DFT results

TaWS2Se2 (Cm, No. 8), two-dimensional (2D) nanosheet, 3-layer slab by HSE06+D3(BJ) → electronic DOS in a window of about ±0.2 eV centered on the Fermi energy 0.320 states/eV per atom
Mg5Y (R32), (10-10) surface, 6.4 Å film by HSE → electronic DOS in a window of about ±0.2 eV centered on the Fermi energy 0.648 states/eV per atom
InGa2N2As (P3m1) by GGA-PBEsol → electronic DOS in a window of about ±0.2 eV centered on the Fermi energy 0.094 states/eV per atom, shear modulus (VRH average) 39.65 GPa, Young's modulus (Voigt–Reuss–Hill average) 106.1 GPa, single-crystal elastic constant C11 165.8 GPa, single-crystal elastic constant C12 85.66 GPa, single-crystal elastic constant C13 66.25 GPa
TiCo5 (Cmmm, No. 65) by r²SCAN (remark: doubtful) → electronic DOS in a window of about ±0.2 eV centered on the Fermi energy 0.652 states/eV per atom, spin polarization P close to the Fermi level -52.86 %, largest on-site spin moment 1.780 μ_B